crystal & case & method & remark & result \\
\hline
a 5-atom Al cluster on monolayer h-BN & lowest form found, unreacted with the surface & rev-vdW-DF2 & the same calculation in r2SCAN+rVV10 missed its lab check & binding energy per atom against isolated adatoms (positive if bound) 1.50 eV; energy to detach one atom as an isolated adatom 2.35 eV; energy per atom relative to the bulk metal 1.52 eV; binding energy per atom against free atoms (positive if bound) 1.82 eV; energy to split into adsorbed clusters of 3 and 2 atoms 2.85 eV \\
2H-aluminum nitride & phosphorus-on-nitrogen substitution, charge +3, spin 1/2, about C1 symmetry, nucleus: Al with 4 N at 1.87 to 1.91 Å, 4.98 Å from the atom with the most spin & hybrid DFT (HSE06) & a lower, rearranged state exists; the isotropic part lacks core polarization & isotropic ²⁷Al hyperfine coupling a 8.37 MHz; axial ²⁷Al hyperfine coupling b (A∥ = a + 2b) 1.98 MHz \\
polar orthorhombic ZrO2 whose cation sites are 6.25% Al and 6.25% Sc, with 3.12% of the O sites vacant to compensate & no applied stress, random alloy modelled by one Zr28Al2Sc2O62 SQS, single-domain, axis convention: 1 the longest axis, 3 parallel to P on the fluorite-referenced branch & hybrid DFT (HSE06) & not checked against measurements; the polar phase is strongly distorted; a more distorted form of the stress-free polar phase is lower & piezoelectric constant e33 -1.83 C/m²; piezoelectric constant e31 -1.05 C/m²; piezoelectric constant e32 -1.51 C/m²; piezoelectric constant e15 -0.07 C/m²; piezoelectric constant e24 0.78 C/m² \\
a single Cu adatom on Si(100)-(2×1), with one Cl on each dimer atom & unreacted with the surface & rev-vdW-DF2 & the same calculation in r2SCAN+rVV10 missed its lab check; an atom lies within the surface & binding energy against the free atom (positive if bound) 1.75 eV \\